Compound; Symmetry; Functional; Volume [A^3/atom]
GaSc2Al2N5; C2; PET-MAD-S 1.6 (machine-learned potential); 12.1